DFT results

Formula	System	Functional	Nb–C distance to the 4 nearest C neighbors [Å]	Force constant k of the Nb–C stretch (4 nearest C atoms) [eV/Å²]
diamond (carbon)	substitutional niobium dopant, charge -1, 2 unpaired electrons	r²SCAN	1.90	29.5